First-principles data

DFT (r2SCAN) predicts that YMg3Pt2 (Pmc21) has a lightness in the CIE L*a*b* color space of 83, a CIELAB a* of -2, a CIELAB yellow-blue coordinate b* of 6 and a chroma (C*ab) of 6.
DFT (r2SCAN) predicts that Ca2CuZn (Amm2) has a lightness in the CIE L*a*b* color space of 86, a CIELAB a* of -3, a CIELAB yellow-blue coordinate b* of 3 and a chroma (C*ab) of 4.
DFT (r2SCAN) gives Ti3Rh3Ge2Si (P-62m) a lightness in the CIE L*a*b* color space of 77, a CIELAB a* of 0.00, a CIELAB yellow-blue coordinate b* of -3 and a chroma (C*ab) of 3.
DFT (r2SCAN) predicts that cubic MgAgGa4 (F-43m, no. 216) has a lightness in the CIE L*a*b* color space of 90, a CIELAB a* of 7, a CIELAB yellow-blue coordinate b* of -4 and a chroma (C*ab) of 8.
DFT (r2SCAN) gives SrIr2Zn9 (I41/amd) a lightness in the CIE L*a*b* color space of 80, a CIELAB a* of 2, a CIELAB yellow-blue coordinate b* of -1 and a chroma (C*ab) of 2.
DFT (r2SCAN) predicts that rhombohedral SrNbO3 (R-3c, no. 167) has a lightness in the CIE L*a*b* color space of 61, a CIELAB a* of 50, a CIELAB yellow-blue coordinate b* of 67 and a chroma (C*ab) of 84.
DFT (r2SCAN) gives tetragonal La2Ni4Si3P (P4mm, no. 99) a lightness in the CIE L*a*b* color space of 71, a CIELAB a* of 2, a CIELAB yellow-blue coordinate b* of 2 and a chroma (C*ab) of 3.
r2SCAN+rVV10 gives trigonal Ca3Cu2Zn2Bi4 (P-3m1, no. 164) a lightness in the CIE L*a*b* color space of 79, a CIELAB a* of 0.00, a CIELAB yellow-blue coordinate b* of 1 and a chroma (C*ab) of 1.
DFT (r2SCAN) gives orthorhombic La2Cu2Al (Immm, no. 71) a lightness in the CIE L*a*b* color space of 83, a CIELAB a* of -3, a CIELAB yellow-blue coordinate b* of 6 and a chroma (C*ab) of 7.
DFT (r2SCAN) gives cubic Sc3Ni20B6 (Fm-3m, no. 225) a lightness in the CIE L*a*b* color space of 79, a CIELAB a* of 1, a CIELAB yellow-blue coordinate b* of 6 and a chroma (C*ab) of 7.
DFT (r2SCAN) predicts that KLi2Au2As2 (R-3m) has a lightness in the CIE L*a*b* color space of 67, a CIELAB a* of 0.00, a CIELAB yellow-blue coordinate b* of 14 and a chroma (C*ab) of 14.
DFT (r2SCAN) gives AgAu6Ga (P4/mmm) a lightness in the CIE L*a*b* color space of 80, a CIELAB a* of 14, a CIELAB yellow-blue coordinate b* of 6 and a chroma (C*ab) of 16.
DFT (r2SCAN) predicts that ScHfZrRh (P4mm) has a lightness in the CIE L*a*b* color space of 79, a CIELAB a* of -1, a CIELAB yellow-blue coordinate b* of 7 and a chroma (C*ab) of 7.
DFT (r2SCAN) gives orthorhombic La3Au4Si4 (Immm, no. 71) a lightness in the CIE L*a*b* color space of 77, a CIELAB a* of 1, a CIELAB yellow-blue coordinate b* of 0.00 and a chroma (C*ab) of 1.
DFT (r2SCAN) gives cubic SnGe7 (P-43m, no. 215) a lightness in the CIE L*a*b* color space of 72, a CIELAB a* of 2, a CIELAB yellow-blue coordinate b* of -1 and a chroma (C*ab) of 2.
DFT (r2SCAN) predicts that orthorhombic Y2Pd3 (Immm, no. 71) has a lightness in the CIE L*a*b* color space of 72, a CIELAB a* of -1, a CIELAB yellow-blue coordinate b* of 2 and a chroma (C*ab) of 2.
r2SCAN+rVV10 gives La6Sb2AsSe3 (C2/m) a lightness in the CIE L*a*b* color space of 60, a CIELAB a* of -4, a CIELAB yellow-blue coordinate b* of -1 and a chroma (C*ab) of 4.
DFT (r2SCAN) gives monoclinic Zr2IrGa3 (Cm, no. 8) a lightness in the CIE L*a*b* color space of 76, a CIELAB a* of 3, a CIELAB yellow-blue coordinate b* of 0.00 and a chroma (C*ab) of 3.
DFT (r2SCAN) gives cubic ScNiPtIn (F-43m, no. 216) a lightness in the CIE L*a*b* color space of 73, a CIELAB a* of 3, a CIELAB yellow-blue coordinate b* of 5 and a chroma (C*ab) of 6.
DFT (r2SCAN) predicts that orthorhombic Sr2Au3As (Fmmm, no. 69) has a lightness in the CIE L*a*b* color space of 75, a CIELAB a* of 1, a CIELAB yellow-blue coordinate b* of 6 and a chroma (C*ab) of 6.
DFT (r2SCAN) predicts that Sr2Pt5Ag5 (Pmmm) has a lightness in the CIE L*a*b* color space of 81, a CIELAB a* of 1, a CIELAB yellow-blue coordinate b* of 3 and a chroma (C*ab) of 3.
DFT (r2SCAN) predicts that Ir3Te2Se4 (C2/m) has a lightness in the CIE L*a*b* color space of 75, a CIELAB a* of -1, a CIELAB yellow-blue coordinate b* of -1 and a chroma (C*ab) of 1.
DFT (r2SCAN) predicts that rhombohedral Sc4MgPdCu2 (R-3m, no. 166) has a lightness in the CIE L*a*b* color space of 74, a CIELAB a* of -1, a CIELAB yellow-blue coordinate b* of 7 and a chroma (C*ab) of 7.
DFT (r2SCAN) gives Nb4NiAs (P4/mcc) a lightness in the CIE L*a*b* color space of 81, a CIELAB a* of -1, a CIELAB yellow-blue coordinate b* of 3 and a chroma (C*ab) of 4.
DFT (r2SCAN) gives tetragonal Sc2RuC2 (P4/mbm, no. 127) a lightness in the CIE L*a*b* color space of 76, a CIELAB a* of 1, a CIELAB yellow-blue coordinate b* of 3 and a chroma (C*ab) of 3.
DFT (r2SCAN) gives trigonal Ca2MgGa6 (P-3m1, no. 164) a lightness in the CIE L*a*b* color space of 84, a CIELAB a* of -1, a CIELAB yellow-blue coordinate b* of -1 and a chroma (C*ab) of 2.
DFT (r2SCAN) gives Y12InGa6 (Im-3) a lightness in the CIE L*a*b* color space of 80, a CIELAB a* of 2, a CIELAB yellow-blue coordinate b* of 1 and a chroma (C*ab) of 2.
DFT (r2SCAN) gives rhombohedral Pd2PtBi2 (R-3m, no. 166) a lightness in the CIE L*a*b* color space of 84, a CIELAB a* of 1, a CIELAB yellow-blue coordinate b* of 6 and a chroma (C*ab) of 6.
DFT (r2SCAN) predicts that orthorhombic CaMg4Cu2 (Cmmm, no. 65) has a lightness in the CIE L*a*b* color space of 91, a CIELAB a* of -1, a CIELAB yellow-blue coordinate b* of 8 and a chroma (C*ab) of 8.
r2SCAN+rVV10 gives orthorhombic La2Sn3Bi3 (Pmmm, no. 47) a lightness in the CIE L*a*b* color space of 85, a CIELAB a* of -1, a CIELAB yellow-blue coordinate b* of 2 and a chroma (C*ab) of 2.
DFT (r2SCAN) gives TiV4Mo (F-43m) a lightness in the CIE L*a*b* color space of 85, a CIELAB a* of -4, a CIELAB yellow-blue coordinate b* of 7 and a chroma (C*ab) of 8.
DFT (r2SCAN) predicts that Nb6Mo5Al (Immm) has a lightness in the CIE L*a*b* color space of 82, a CIELAB a* of 1, a CIELAB yellow-blue coordinate b* of 4 and a chroma (C*ab) of 4.